Zn3Sn2O7 (Cmc21)
functional: DFT-r2SCAN
E_g (r2SCAN, no SOC): 1.88 eV

ZnSe (R3m, no. 160)
functional: DFT-r2SCAN
E_g (r2SCAN, no SOC): 1.91 eV
expt.: ZnSe (cubic, F-43m): band gap 2.8 eV

AuLi2NaO2 (Pnnm, no. 58)
functional: DFT-r2SCAN
E_g (r2SCAN, no SOC): 2.80 eV

BeSeO3·H2O (P212121, no. 19)
functional: DFT-r2SCAN
E_g (r2SCAN, no SOC): 5.45 eV

AgTeO3 (P21/c, no. 14)
functional: DFT-r2SCAN
E_g (r2SCAN, no SOC): 2.02 eV

La3O7As (C2/m, no. 12)
functional: DFT-r2SCAN
E_g (r2SCAN, no SOC): 4.31 eV

KAs4O6At (P6/mmm, no. 191)
functional: DFT-r2SCAN
E_g (r2SCAN, no SOC): 2.75 eV

Tl2CO3 (C2/m, no. 12)
functional: DFT-r2SCAN
E_g (r2SCAN, no SOC): 3.08 eV

Ag2TeO4 (C2/c, no. 15)
functional: DFT-r2SCAN
E_g (r2SCAN, no SOC): 0.27 eV

PaLaCa2S6 (R3, no. 146)
functional: DFT-r2SCAN
E_g (r2SCAN, no SOC): 2.33 eV

Na4Ti5O12 (P-3)
functional: DFT-r2SCAN
E_g (r2SCAN, no SOC): 3.05 eV

Sn2Ge2O7 (P-1, no. 2)
functional: DFT-r2SCAN
E_g (r2SCAN, no SOC): 2.38 eV

Sr3Na2Br8 (C2/m, no. 12)
functional: DFT-r2SCAN
E_g (r2SCAN, no SOC): 5.07 eV

VZn2IO7 (Pc, no. 7)
functional: DFT-r2SCAN
E_g (r2SCAN, no SOC): 3.06 eV

TiCaN2 (Pmmn, no. 59)
functional: DFT-r2SCAN
E_g (r2SCAN, no SOC): 1.09 eV

PaTl3Ge2Te6 (C2/m, no. 12)
functional: DFT-r2SCAN
E_g (r2SCAN, no SOC): 0.82 eV